DFT results

Q: What does TM give for rhombohedral CsRbK₂BeAs₂ [R3m]?
A: The energy of formation is -0.39 eV per atom.

Q: What does r²SCAN give for hexagonal Y₂S [P6₃mc]?
A: The density of states within about 0.2 eV of the Fermi level is 0.818 states/eV per atom, the Drude plasma energy (mean over directions) is 2.040 eV, the Drude plasma energy (in the basal plane) is 1.917 eV, the Drude plasma energy (along c) is 2.268 eV, the resistivity times mean free path, ρλ (mean over directions) is 28.08 10⁻¹⁶ Ω m² and the resistivity times mean free path, ρλ (in the basal plane) is 30.86 10⁻¹⁶ Ω m².